Computed values

Sn3Si2 (space group R3m, No. 160); r²SCAN (remark: doubtful: it includes the strain energy of another functional's geometry); energy of formation: 0.14 eV/atom
W2NbTaSi8 (space group Cmmm, No. 65), Cmmm-ordered, unlike-pair fraction 50%; PET-OMAD-S (machine-learned potential); energy of formation: -0.48 eV/atom
NiPtCo2Fe2 (space group P4/mmm, No. 123); PBE; energy of formation: -0.02 eV/atom
NbTaSi2C4 (space group P3m1, No. 156), P3m1-ordered, unlike-pair fraction 10%; PBEsol; energy of formation: 0.04 eV/atom
Pd2Te2SeS (space group Pm); r²SCAN; energy of formation: -0.31 eV/atom
CaC2-III (space group C2/m, No. 12); r²SCAN; energy of formation: -0.22 eV/atom; vs measured: CaC2 (I4/mmm): formation enthalpy = -62.7 kJ/mol (298 K)
VWN2 (space group P-3m1, No. 164); SevenNet-0 (machine-learned potential); energy of formation: -0.72 eV/atom
Ni3Pt2MoSi6 (space group P4mm, No. 99); PBEsol; energy of formation: -0.51 eV/atom
Al3B3N4P2 (space group Amm2, No. 38); PET-OMat-S (machine-learned potential) (remark: doubtful: it includes the strain energy of another functional's geometry); energy of formation: -0.50 eV/atom
GeTe (space group P63/mmc, No. 194); PBE; energy of formation: -0.02 eV/atom; vs measured: GeTe (R3m): formation enthalpy = -7.8 kcal/mol (298 K)
PbZn4Se5 (space group R3m); PET-OMAD-S+D3(BJ) (machine-learned potential); energy of formation: -0.49 eV/atom
GaInBP3 (space group P3m1, No. 156); PET-OMAD-S (machine-learned potential); energy of formation: -0.03 eV/atom
NaTaS3 (space group R3c); SevenNet-0+D3(BJ) (machine-learned potential); energy of formation: -1.04 eV/atom
Sr3NbTi2O9 (space group P4/mmm); r²SCAN (remark: doubtful: it includes the strain energy of another functional's geometry); energy of formation: -3.39 eV/atom
Ti2SnBa3O9 (space group P4/mmm, No. 123); PBEsol; energy of formation: -2.86 eV/atom
AlAgTi2 (space group P4/mmm, No. 123); LDA (remark: doubtful: it includes the strain energy of another functional's geometry); energy of formation: -0.21 eV/atom
BiInCuAu (space group P3m1, No. 156); PET-OMat-S (machine-learned potential); energy of formation: -0.05 eV/atom
Nb2Mo2Se5Te3 (space group Pm); LDA (remark: doubtful: it includes the strain energy of another functional's geometry); energy of formation: -0.64 eV/atom
Ir3LaB2 (space group P6/mmm, No. 191); r²SCAN; energy of formation: -0.72 eV/atom
WNbB4 (space group P-6m2, No. 187); SCAN (remark: doubtful: it includes the strain energy of another functional's geometry); energy of formation: -0.44 eV/atom
GaScN2 (space group P3m1, No. 156); PBE; energy of formation: -1.02 eV/atom
Zr5Al2C3 (space group R-3m); PBEsol; energy of formation: -0.77 eV/atom
SnCo (space group Pm-3m, No. 221); PBEsol; energy of formation: 0.08 eV/atom; vs measured: SnCo (P6/mmm): formation enthalpy = -7 kcal/mol (298 K)
TaMg14Na (space group P-6m2, No. 187); PBEsol; energy of formation: 0.14 eV/atom
HgCdBr4 (space group P-4m2, No. 115); r²SCAN+D3(BJ) (remark: doubtful: it includes the strain energy of another functional's geometry); energy of formation: -0.95 eV/atom
Ga2AsBr (space group P-6m2, No. 187); LDA (remark: doubtful: it includes the strain energy of another functional's geometry); energy of formation: -0.17 eV/atom
Zn4SSe3 (space group Cm, No. 8); PBE (remark: doubtful: it includes the strain energy of another functional's geometry); energy of formation: -0.72 eV/atom
MnCoPdNi (space group Pmm2); MACE-MPA-0 (machine-learned potential); energy of formation: -0.01 eV/atom
HfTiSr2O6 (space group P4/mmm, No. 123); PBE; energy of formation: -3.25 eV/atom
Cr3Si-type PtTi3; PBEsol (remark: doubtful: it includes the strain energy of another functional's geometry); energy of formation: -0.68 eV/atom
AlGaNP (space group R3m, No. 160); PBE; energy of formation: -0.38 eV/atom
NbFeBa2O6 (space group P4/mmm, No. 123), initial structure: P4/mmm; PBEsol (remark: not the ground state); energy of formation: -2.64 eV/atom